Within DFT-PBEsol, LiNi2AsP (Cmcm) is found to have an As–neighbour distance averaged over the 5 closest atoms of 2.324 Å.